{"compound": "H_i in a-In-Nb-O (In:Nb = 5:1)", "method": "HSE06 hybrid DFT", "remark": "a learned potential made the glass; not checked against measurements; the RPA puts such levels lower in energy; single trapped electrons weren't searched, and may be lower in hybrids", "standard deviation over sites of the (+1/-1) transition level (only hydride configurations counted for charge -1) [eV]": 0.19}
{"compound": "Si3H8* → SiH3SiH2* + SiH3* step on Si-terminated C54 TiSi2(111) at a C6H6 pre-coverage of 1.7 nm⁻²", "system": "supercell area of 1.82 nm²", "method": "harmonic transition-state theory on optB88-vdW//rev-vdW-DF2", "remark": "the same calculation in rev-vdW-DF2 missed its lab check on clean surfaces' barriers", "log10 of the backward rate constant in site⁻¹ s⁻¹ at 300 °C and unit coverages": 0.7, "log10 of the reactive uptake coefficient at 300 °C, excluding site blocking by the layer": -7.1}
{"compound": "organosilicate glass (SiCOH) with CH3/Si = 1/3 (Si30C10O55H30 model)", "system": "one HCl molecule, closest guest–host pair H···O at 1.76 Å, in one cell's bottleneck centred 1.07 Å from the nearest atom of the glass without the guest", "method": "r2SCAN+rVV10", "remark": "the glass is a bond-switching model; one of the path's saddles is unconfirmed, so the barrier may be too low; the top is approximate, as no saddle converged", "jump distance [angstrom]": 2.9, "maximum net displacement of a glass atom in the jump over the barrier [angstrom]": 1.9, "Em of that single hop from its higher-energy site (coarser settings) [eV]": 0.01, "single-hop migration barrier from the deeper site (coarser settings) [eV]": 0.54}
{"compound": "α-quartz SiO2", "system": "defect pair of fluorine substituting for oxygen and hafnium substituting for silicon, charge 0, spin 1/2, about C1 symmetry, nucleus: O with 1 Si at 1.60 Å and 1 Hf at 1.92 Å, 3.55 Å from the atom with the most spin", "method": "r2SCAN on HSE06 geometries", "remark": "this charge is never the stable one", "e²qQ/h for ¹⁷O [MHz]": -2.90, "spin density integrated over the atom's Voronoi cell [electrons]": 0.026}
{"compound": "elementary step Al(CH3)3* → Al(CH3)2* + CH3* on the Al/Rh termination of RhAl(110) in the presence of 15.8 preadsorbed Rh atoms/nm²", "system": "supercell area of 1.01 nm²", "method": "harmonic transition-state theory on rev-vdW-DF2", "remark": "this method missed its lab check on clean surfaces' barriers; only an estimate, as no saddle converged; further bonds break past the saddle", "log10 of the reaction probability per incident gas molecule at 300 °C": 0.0}
{"compound": "fluorinated (-111) surface of monoclinic ZrO2 with 18.0 F atoms per nm²", "system": "reaction Zr* + 4 F* + Si(CH3)3(OCH3)(g) → Zr vacancy + ZrF3(OCH3)(g) + SiF(CH3)3(g) at a top Zr atom (originally bonded to 6 F; already out on the surface, 6.4 Å from its lattice site), reconstructed surface, 1.33 nm² cell", "method": "HSE06-D3(BJ)//r2SCAN+rVV10", "remark": "r2SCAN+rVV10 missed its lab check on which materials etch; the surface has many rebuilt forms, and lower ones may exist; the surface is metastable, as it has a lower form", "overall reaction energy, normalised to the number of atoms removed [eV]": 2.27}
{"compound": "amorphous In-Ga-Zn-O (In:Ga:Zn = 2:1:3)", "system": "O atom (bonded to 1 In and 3 Zn; to 2 In and 2 Zn without the defect; 3.73 Å from the defect) at an O vacancy holding one H (charge -1; as H on metal; the missing O was bonded to 3 In and 1 Zn; nearest metals In at 2.0 Å, In at 2.1 Å, Zn at 2.4 Å, Zn at 3.2 Å and Zn at 3.2 Å)", "method": "r2SCAN meta-GGA", "remark": "such values missed their lab check; a learned potential made the glass; it may ionize in a larger cell; metals trap two of the electrons, and in HSE06 such forms are almost never as stable as charge +1; includes a lasting rearrangement of the glass", "¹⁷O NMR quadrupolar coupling parameter C_Q [MHz]": -1.72, "quadrupolar asymmetry": 0.54}
{"compound": "mono-Cl-terminated Si(100)-(2×1) (one Cl bonded to each dimer atom)", "system": "etch step (*Si)2(*SiCl)SnCl + Cl(g) → Sn-Cl-Si, with the radical bridging the two atoms whose bond has parted (Cl• breaking the Sn-Si back bond, from the Sn side; Sn in place of the reacting Si atom), 1.18 nm² supercell", "method": "r2SCAN+rVV10", "remark": "its electronic state is in doubt; other bonds change too; the saddle may be that of another motion; without the halogen atom's spin-orbit coupling", "ΔZPE of the transition state relative to the separated reactants [eV]": 0.01}